Calculated properties

Ba3CdO (I4/mcm), (100) surface
functional: r2SCAN+rVV10
electron work function: 2.23 eV

ScTi2N2 (Immm, orthorhombic), (011) slab
functional: r2SCAN+rVV10
electron work function: 3.80 eV

Y6Mg5Sn (Cmmm, orthorhombic), (100) slab
functional: r2SCAN
electron work function: 3.67 eV

Sr2Pd2Sb (C2/c, monoclinic), (20-1) slab
functional: r2SCAN
electron work function: 3.11 eV

V2Mo13 (P-1, triclinic), (01-1) slab
functional: r2SCAN
electron work function: 4.00 eV

SrAl2Ge2 (P-3m1, trigonal), (10-11) slab
functional: r2SCAN
electron work function: 3.38 eV

InSn3Bi (P2_1/m, monoclinic), (201) slab
functional: r2SCAN+rVV10
electron work function: 4.22 eV

V2Cr2C3 (C2/m, monoclinic), (31-1) slab, non-spin-polarized
functional: PBEsol
electron work function: 4.45 eV

NbMoN2 (Pmmn, orthorhombic), (101) slab
functional: r2SCAN
electron work function: 3.97 eV

Y2SiTe (R-3m, rhombohedral), (10-17) slab
functional: r2SCAN+rVV10
electron work function: 4.28 eV

CaIn3 (Pm-3m, cubic), (211) slab
functional: r2SCAN+rVV10
electron work function: 3.63 eV

BaPd2Sb2 (I4/mmm, tetragonal), (103) slab
functional: r2SCAN
electron work function: 3.65 eV